Calculated properties

## diamond cubic Si (Fd-3m), Sb on Si's site next to Te on Si's site, charge 0, spin 1/2, about C3v symmetry, nucleus: Si with 4 Si at 2.36 Å, 4.46 Å from the atom with the most spin, mean of 3 alike
r²SCAN on HSE06 geometries results
remark: the cell is far too small for this state
N↑ − N↓ in the atom's Voronoi cell: 0.002 electrons

## monoclinic ZrO2 (P21/c), substitutional La on the Zr site complexed with a missing O atom, charge 0, spin 1/2, on the O site with 3 Zr at a mean 2.09 Å, about C1 symmetry, nucleus: Zr with 7 O at 2.04 to 2.29 Å, 3.46 Å from the atom with the most spin
r²SCAN on HSE06 geometries results
remark: hardly checked against measurements for such a metal; much of the isotropic part may be the PAW potential's error; the isotropic part is numerically unsure by about 3 MHz; the orbital term is left out, and may be large; the isotropic part lacks core polarization; in a test radical the isotropic part was over 25% off the all-electron value
a_iso(⁹¹Zr): -7.61 MHz

## amorphous InGaZnO4 surface carrying 6.9 × 10¹⁴ OH/cm², band of the O-H stretch of OH bonded to two Zn (one mode per cell) at the reacting site after the step O-H* + O-AlMe2* → (O)2AlMe* + CH4 (earlier: AlMe3 monomer binds at O-H and loses Me as CH4), computational cell 1.2 nm² in area
rev-vdW-DF2 results
remark: not checked against measurements; one small patch, and a learned potential made the glass; the product may have lower forms
IR intensity per cell with the field normal to the surface: 24 km/mol

## elementary step *CH3CH2OH → *CH3CH2O + *H on Rh(111) in the presence of 1.9 adsorbed MeCp per nm², slab area 1.57 × 10⁻¹⁴ cm² per cell
rev-vdW-DF2 results
length of the breaking O-H bond in the transition state: 1.52 Å
ν_imag of the transition state (magnitude, slab frozen): 482 cm-1
transition-state net Bader charge of the adsorbate: -0.34 e
zero-point energy contribution to the forward activation barrier: -0.22 eV

## baddeleyite-type HfO2, substitutional Ti on the Hf site complexed with a N interstitial defect, charge 0, spin 1/2, about C1 symmetry, nucleus: O with 1 Ti at 1.94 Å and 2 Hf at 2.05 to 2.11 Å, 2.94 Å from the atom with the most spin
PBEsol on HSE06 geometries results
remark: this charge is never the stable one; the sign means little, as η is near 1
quadrupolar coupling constant χ of oxygen-17: -1.55 MHz

## Ga-Zn-O in the amorphous phase (Ga:Zn at. ratio 2:1), O atom (bonded to 2 Ga and 1 Zn at 1.82 to 2.04 Å), pristine structure from quench run 7
DFT (r2SCAN) results
remark: such values missed their lab check; a learned potential made the glass
¹⁷O QCC (C_Q): 6.73 MHz
EFG asymmetry parameter η: 0.44

## wurtzite GaN (P63mc), substitutional As on the N site complexed with substitutional Mn on the Ga site, charge 0, spin 2, about C3v symmetry, nucleus: As with 3 Ga at 2.30 Å and 1 Mn at 2.31 Å, part of the defect, 2.31 Å from the atom with the most spin
hybrid DFT (HSE06) results
remark: the isotropic part lacks core polarization; in a test radical the isotropic part was over 25% off the all-electron value
⁷⁵As hyperfine principal component A_1 (ordered by increasing magnitude): -37.3 MHz
intermediate-magnitude principal value of the ⁷⁵As hyperfine tensor: -37.3 MHz
principal HFCC A(⁷⁵As), greatest in magnitude: -100 MHz

## Yb in place of Ga at the 180° domain wall on (21-30) in wurtzite GaN, an IDB* with a kink every 2½ cells, whose step moves those kinks, charge 0, one defect per 87 Å² of wall
PBEsol on r²SCAN+rVV10 geometries results
remark: not checked against measurements
activation energy of the single wall step that crosses the defect, taken in the easier direction: 0.838 eV
E_a for the wall step through the defect, harder direction: 0.849 eV
overall energy barrier for the domain wall to pass the defect, easier direction: 1.208 eV
E_a for domain-wall motion past the defect (overall, hard direction): 1.274 eV
E_b of the pristine domain wall (same wall area): 1.095 eV

## 4H-SiC, substitutional Au on the Si site, 4H polytype, charge -1, spin 1, on the hexagonal site of Si, about Cs symmetry, nucleus: Si with 4 C at 1.81 to 1.90 Å, 3.06 Å from the atom with the most spin, mean of 3 alike
hybrid DFT (HSE06) results
remark: the ground state is unsure; the isotropic part lacks core polarization
weakest principal silicon-29 hyperfine coupling: -6.51 MHz
intermediate-magnitude principal value of the ²⁹Si hyperfine tensor: -6.61 MHz
²⁹Si principal hyperfine coupling constant of largest magnitude: -8.53 MHz

## the transition state of the gas-phase reaction Hf(CH3O)3Cp + SiH(OSiH3)3 → HfH(CH3O)3 + Si(OSiH3)3(cyclo[CHCHCHCHCH]), singlet path; second reactant: a molecular model of a hydride; surface modeled: silica
ωB97X-D3(BJ) results
remark: another of the model's groups binds in the highest saddle, which may lie too low
Mayer bond index of the additional C–Si bond joining the two reactants: 0.25
sum of Hirshfeld charges on the atoms of the first reactant: 0.04 e

## In-Zn-O in the amorphous phase (In:Zn at. ratio 5:1), Zn atom (neighbours O at 1.85, 1.86 and 1.94 Å; H at 1.75 Å; nearest metal In at 3.08 Å; 1.75 Å from the defect) at interstitial H (charge 0; as H on metal; nearest metals Zn at 1.8 Å, In at 2.2 Å, In at 2.8 Å, In at 3.0 Å and Zn at 3.1 Å)
DFT (r2SCAN) results
remark: a learned potential made the glass; the structure isn't a minimum in HSE06; this form is never the stable one in HSE06
s-projected atomic spin population (PAW sphere): -0.013 electrons
l = 1 projected spin population in the atom's PAW augmentation sphere: 0.007 electrons
d-projected spin population within the atomic PAW sphere: 0.077 electrons

## aqueous cleavage of the Si-Ge bond of Si(OH)-Ge at a corner of a ten-atom cage cut from silicon and capped with H, as on a (111) face, with Si elsewhere (a cluster model of SiGe) by HF2⁻, extra explicit waters: 3, etchant: 1 M, mechanism: associative
PBE0-D3(BJ)/SMD//B3LYP-D4 results
remark: this method missed its lab check
free energy of the pre-reaction complex with respect to the isolated reactants at 25 °C: 15.8 kJ mol⁻¹
ΔG‡(TS1) vs. separated reactants (Si–F formation, 25 °C): 50.9 kJ mol⁻¹
G(first intermediate, adduct) − G(separated reactants) at 25 °C: 40.3 kJ mol⁻¹
ΔG of the second intermediate vs. separated reactants (bond broken, new group bound to the center, 25 °C): 42.6 kJ mol⁻¹
Gibbs free energy change at 25 °C from the isolated reactants to the third transition state (transfer of hydrogen): 54.8 kJ mol⁻¹
Gibbs energy ΔG of the post-reactive complex relative to the reactants at infinite separation (25 °C): -17.8 kJ mol⁻¹